First-principles data

When Zn₂SnO₄ (P₄₁₂₂) doped with 3.1×10^21 cm^-3 Ti on Sn sites (25% substitution) (neutral dopants arranged periodically, fixed undoped r2SCAN cell, without spin-orbit interaction) is calculated with TASK on r²SCAN geometries (remark: not checked against measurements), the ΔE on doping of the lowest split VBM level is -0.013 eV, the share of the valence-band-edge spectral weight in the lowest split level is 63 %, the doping-induced shift of the second-lowest VBM-derived level is 0.032 eV and the spectral weight (SW) of the second lowest of the levels split from the top of the valence band is 33 %.